DFT results

Task: estimate the AM05 result for Ba2MgBi2 (Cmc2_1).
Answer: average electron effective mass 0.08 mₑ

Q: What does OFR2 give for Sr2Cu2MgO2S2 (I4/mmm)?
A: The average electron effective mass is 0.27 mₑ.

Task: estimate the rVV10 result for Ge2Y2S5 (P-3m1).
Answer: average electron effective mass 0.32 mₑ

Q: What does PBEsol give for Mg6ZrTe8 (Fm-3m) (remark: doubtful: the gap is so narrow that the bands may be inverted)?
A: The average electron effective mass is 0.21 mₑ.